r²SCAN predicts that Zn on Ga's site next to a vacancy of As in CuAu-I ordered InGaAs2 (P-4m2) (In and Ga in alternate (001) planes (the real alloy is mostly random), charge +2, atom: Zn with 3 As at 2.39 to 2.40 Å, part of the defect) has a Bader charge of Zn (ground state) of 0.54 e.
r²SCAN predicts that a sulfur divacancy (Vac_S–Vac_S) in zincblende zinc(II) sulfide (charge +2, atom: Zn with 3 S at 2.23 to 2.26 Å, 2.9 Å from the defect) has a Bader charge of Zn (ground state) of 0.91 e and a change in the Bader charge of Zn (from the perfect crystal) of -0.03 e.
r²SCAN on r²SCAN+rVV10 geometries gives a surface Zn atom (bonded to 3 O, and to C of the adsorbate; 0.2 Å above the adsorbate-free surface's top heavy atom) beside the adsorbed product of the step AlMe3 → AlMe2* + Me* on bare wurtzite ZnO(10-10) (coverage 0.75 per nm²) (remark: the product may have lower forms) a Bader charge of Zn (ground state) of 1.08 e and a Bader charge of Zn (with the core hole, counting its charge) of 1.65 e.
r²SCAN on r²SCAN+rVV10 geometries predicts that a surface Zn atom (bonded to 4 O; 2.5 Å below the adsorbate-free surface's top heavy atom) beside the adsorbed product of the step O-AlEt2* + H2O → O-AlEt(OH)* + C2H6 (earlier: AlEt3 monomer binds at O-H and loses Et as C2H6) on a-InGaZnO₄ with OH coverage of 6.9 nm⁻² (adsorbed at a surface density of 0.86 × 10¹⁴ per cm²) (remark: one small patch, and a learned potential made the glass; the surface is metastable, as it has a lower form; the product may have lower forms) has a Bader charge of Zn (ground state) of 1.31 e and a Bader charge of Zn (with the core hole, counting its charge) of 1.91 e.